DFT results

We ran r2SCAN on HSE06 geometries on Re on Ti's site in tetragonal SrTiO3 in I4/mcm (charge +2, spin 1/2, about C1 symmetry, nucleus: Re with 6 O at 1.84 to 1.96 Å, part of the defect and with the most spin) (remark: transition-metal guests' couplings missed their lab check; some of the distortion may be the host's own; the orbital term is left out, and may be large) and found that its axial ¹⁸⁷Re hyperfine coupling b (A∥ = a + 2b) is -192 MHz.